First-principles data

According to PET-OMat-S (machine-learned potential), orthorhombic Ag7In5 [Imm2] has a softest optical mode frequency at q = 0 (negative if unstable) of 20.51 1/cm.
According to GGA-PBEsol, orthorhombic ZrGeSi2O8 [Cmm2] has a softest optical mode frequency at q = 0 (negative if unstable) of -69.84 1/cm.
At the PET-OMAD-S+D3(BJ) (machine-learned potential) level, trigonal ordered AlSe0.75S0.25 [P3m1] shows a softest optical mode frequency at q = 0 (negative if unstable) of -30.70 1/cm.
According to GGA-PBEsol, tetragonal ordered Mg0.5Hg0.5S [P-4m2] (-3.6% biaxial strain in the (001) plane, other dimensions held) has a softest optical mode frequency at q = 0 (negative if unstable) of 23.75 1/cm.
According to r²SCAN, ScInN2 [P4/mmm] (+0.5% uniaxial strain along [110]) has a softest optical mode frequency at q = 0 (negative if unstable) of 155.8 1/cm.
At the MACE-MPA-0 (machine-learned potential) level, orthorhombic InSbS4 [Cmmm] shows a softest optical mode frequency at q = 0 (negative if unstable) of -88.21 1/cm.
According to MACE-MPA-0 (machine-learned potential), trigonal HfGeTiO6 [P3m1] has a softest optical mode frequency at q = 0 (negative if unstable) of -29.32 1/cm.
At the PET-OMat-S (machine-learned potential) level, trigonal MoSiC2 [P3m1] shows a softest optical mode frequency at q = 0 (negative if unstable) of 142.3 1/cm.
At the PBE+D3(BJ) level, NbMoS4 [P-6m2] (+1% biaxial strain in the (0001) plane) shows a softest optical mode frequency at q = 0 (negative if unstable) of 28.63 1/cm.
At the PET-MAD-S 1.6 (machine-learned potential) level, a sheet of Sn3PbO4 (+0.8% uniaxial strain in its plane, at right angles to a shortest lattice vector) shows a softest optical mode frequency at q = 0 (negative if unstable) of 63.36 1/cm.
At the GGA-PBEsol level, MgZnSe2 [P3m1] shows a softest optical mode frequency at q = 0 (negative if unstable) of 49.12 1/cm and a mean electronic dielectric constant ε∞ of 5.978.
At the GGA-PBEsol level, rhombohedral ordered Mg0.5Zn0.5O [R-3m] (-3% uniaxial strain along [0001]) shows a softest optical mode frequency at q = 0 (negative if unstable) of 179.8 1/cm and a mean electronic dielectric constant ε∞ of 4.011.